PBEsol+U run on lead zirconium oxide (I4/m, tetragonal), cell parameters taken from PbTiO3 finished: electron effective mass m* = 0.32 m0
LDA (VWN) run on TiPBr (P3m1, trigonal) (remark: doubtful) finished: electron effective mass m* = 1.04 m0
GLLB-SC run on SiS2-type beryllium dichloride, biaxially strained by +2% in the (100) plane finished: hole effective mass (harmonic mean over directions) = 3.084 m0
r²SCAN run on thallous oxide, freestanding sheet finished: E_vac − E_CBM = 3.8 eV